First-principles data

surface-hydroxylated m-HfO2(-111) (2.3 OH_t and 2.3 OH_br per nm²), C atom (in a molecule with no bond to the surface; bonded to 3 H and C; one of 2 alike) of intact adsorbed Ru(EtCp)2, adsorbate coverage of 0.76 per nm²; r2SCAN+rVV10; C–H bond length 1.09 Å; bond distance R(C–C) 1.53 Å; z − z(top heavy atom of the adsorbate-free surface) 2.0 Å
hydroxylated (-111) surface of monoclinic ZrO2 with 4.5 bridging OH groups per nm², C atom (bonded to 3 H and C; one of 4 alike) of intact adsorbed SiH3(NiPr2), adsorbate coverage of 0.75 per nm²; r2SCAN+rVV10 (remark: a bond of the surface opens); C–H bond length 1.09 Å; bond distance R(C–C) 1.53 Å; z − z(top heavy atom of the adsorbate-free surface) 2.6 Å
bare (111)-oriented aluminum surface, C atom (in C6H14N; bonded to H, N and 2 C; one of 2 alike) of the adsorbed product of the step SiH3(NiPr2) → SiH3* + NiPr2*, adsorbate coverage of 0.91 per nm²; r2SCAN+rVV10 (remark: the product may have lower forms); C–H bond length 1.09 Å; C–N bond length 1.47 Å; bond distance R(C–C) 1.53 Å; z − z(top heavy atom of the adsorbate-free surface) 3.6 Å
bare silicon (111) in the adatom and rest-atom (2×2) reconstruction, C atom (in CH3; bonded to 3 H, and to Si of the surface) of reacted AlMe2Cl (split into CH3AlCl (on Si) and CH3 (on Si)), adsorbate coverage of 0.65 per nm²; r2SCAN+rVV10 (remark: the real surface's full reconstruction is left out; other products may be lower); C–H bond length 1.09 Å; r(C_ads–Si_surf) 1.88 Å; z − z(top heavy atom of the adsorbate-free surface) 2.2 Å
bare (0001)-oriented cobalt surface, C atom (bonded to 3 H and C) of intact adsorbed butanal, adsorbate coverage of 1.19 per nm²; r2SCAN+rVV10; C–H bond length 1.09 Å; bond distance R(C–C) 1.52 Å; z − z(top heavy atom of the adsorbate-free surface) 4.9 Å
fluorinated wurtzite ZnO(10-10), with 11.9 F per nm², C atom (in C2H6In; bonded to 3 H and In; C-In 2.15 Å) of reacted InMe3 (split into C2H6In (on F and O) and CH3 (on Zn)), coverage 0.75 per nm²; r2SCAN+rVV10 (remark: the surface is metastable, as it has a lower form; other products may be lower); C–H bond length 1.09 Å; z − z(top heavy atom of the adsorbate-free surface) 0.6 Å
amorphous Al2O3 with 7.2 OH groups/nm², C atom (bonded to H and 2 C; C-C 1.41 Å; one of 3 alike) of adsorbed MgCp2 (with a ligand detached from its metal), adsorbate coverage of 0.90 per nm²; r2SCAN+rVV10 (remark: one small patch, and a learned potential made the glass; the surface is metastable, as it has a lower form; partly dissociated, with a bond stretched by over 18%; a bond of the surface opens); C–H bond length 1.08 Å; z − z(top heavy atom of the adsorbate-free surface) 0.8 Å
Si0.5Ge0.5(100)-(2×1), with one Cl on each dimer atom, C atom (in CH3; bonded to 3 H, and to Si of the surface) of reacted AlMe2Cl (split into CH3AlCl2 (with Cl from the slab, on Cl) and CH3 (on Si)), coverage 0.82 per nm²; r2SCAN+rVV10 (remark: one random arrangement of the alloy; other products may be lower); C–H bond length 1.09 Å; r(C_ads–Si_surf) 1.86 Å; z − z(top heavy atom of the adsorbate-free surface) -0.1 Å
bare Mo(110), C atom (bonded to H, 2 C and Co, and to Mo of the surface; one of 2 alike) of intact adsorbed CoCp2, coverage 0.89 per nm²; r2SCAN+rVV10 (remark: partly dissociated, with a bond stretched by over 18%); C–H bond length 1.08 Å; minimum bond distance r_min(C–C) 1.45 Å; maximum bond distance r_max(C–C) 1.48 Å; C–Co bond length 2.07 Å; r(C_ads–Mo_surf) 2.67 Å; z − z(top heavy atom of the adsorbate-free surface) 2.7 Å
SiO2(101) (α-cristobalite, single SiOH: 4.9 nm⁻²), C atom (in C10H10O3Y; bonded to H, 2 C and Y; C-C 1.41 to 1.42 Å, C-Y 2.61 Å; one of 7 alike) of the adsorbed product of the step O-Y(C5H5)2* + O3 → O-Y(C5H5)(C5H5O3)* (earlier: YCp3 binds at O-H and loses Cp as CpH), adsorbate coverage of 0.61 per nm²; r2SCAN+rVV10 (remark: the product may have lower forms); C–H bond length 1.08 Å; z − z(top heavy atom of the adsorbate-free surface) 1.8 Å
bare W(110), C atom (bonded to 3 H and N; C-N 1.46 Å; one of 4 alike) of intact adsorbed Sn(NMe2)4, coverage 0.88 per nm²; r2SCAN+rVV10 (remark: at best metastable, as a reacted form is lower); C–H bond length 1.10 Å; z − z(top heavy atom of the adsorbate-free surface) 2.9 Å
0.25 ML O(hcp)/Ru(0001)-(2×2), C atom (in C13H17HfO; bonded to 3 H and O) of reacted Hf(MeCp)2Me(OMe) (split into C13H17HfO (on O) and CH3 (on Ru)), adsorbate coverage of 0.57 per nm²; r2SCAN+rVV10 (remark: other products may be lower); C–H bond length 1.10 Å; C–O bond length 1.40 Å; z − z(top heavy atom of the adsorbate-free surface) 2.3 Å